amorphous SiO2 with a surface OH density of 4.1 nm⁻², C atom (in a molecule with no bond to the surface; bonded to 3 H and Si; one of 2 alike) of intact adsorbed SiMe2(NMe2)2, coverage 0.69 per nm² | PBEsol ΔSCF on r2SCAN+rVV10 geometries (remark: its lab check passed, but had no case like this; one small patch, and a learned potential made the glass; the surface is metastable, as it has a lower form) | core-level C 1s binding energy (from the vacuum level of the adsorbate-free surface, calibrated to one measured line) 290.33 eV